Calculated properties

| crystal | system | method | remark | lowest-energy removal cost among the sites examined, any ligands taken off the surface [eV] |
|---|---|---|---|---|
| initially bare Pt(111), after adsorbing 22.5 H per nm² | removal of one surface atom as PtH3(g), 0.80 nm² cell | r2SCAN+rVV10 | not checked against measurements; a rebuilt layer, which a real surface needn't reach; an upper bound | 4.00 |
| HF-modified α-Al2O3(0001) (10.2 molecules/nm² adsorbed on the bare surface) | removal of one surface atom as AlF3(g), cell area 1.37 nm² | HSE06//r2SCAN+rVV10 | not checked against measurements; a rebuilt layer, which a real surface needn't reach; an upper bound | 2.92 |